DFT results

Crystal  Space group  Case  Method  Remark  Result
Co10Pt5Ni  Pm  -  EAM (force field)  -  compression modulus 215 GPa
Si2CGe  P-4m2  +1% (001) biaxial strain  SCAN  -  density of states within about 0.2 eV of the Fermi energy 0.136 states/eV per atom
CuZnF4  Cmmm  -  SevenNet-0 (machine-learned potential)  -  formation energy -1.86 eV atom⁻¹
LaZnPO  P4/nmm  -1% (100) biaxial strain  PBE  -  minimum optical phonon frequency ω_min at the Γ point (imaginary modes negative) 62.69 cm-1
MnCoPdNi  Pmm2  +2.25% (100) biaxial strain  PBE  -  total magnetic moment per atom 1.57 Bohr magnetons per atom
LiBe2SiGe  P4/nmm  -1% (001) biaxial strain  PBE  -  lattice parameter a 3.717 Å; lattice parameter c 10.16 Å; calculated density 2.973 g/cm^3; mean distance to the closest neighbouring atom 2.373 Å; distance from beryllium to the closest atom in its first coordination shell 2.197 Å; largest Be–ligand distance in the first coordination shell 2.387 Å
SrCaTiMnO6  Pmmm  -  PBE  doubtful: the gap is so narrow that the bands may be crossed or inverted  theoretical E_gap 0.10 eV
defect chalcopyrite ZnGa2Se4  I-4  +3% biaxial strain in the (001) plane  PBE  -  minimum optical phonon frequency ω_min at the Γ point (imaginary modes negative) 77.33 cm-1